Ag₂BaSiSe₄ (space group I4̄2m, #121); LDA (remark: doubtful: the gap is so narrow that the bands may be crossed or inverted); calculated smallest direct gap 0.761 eV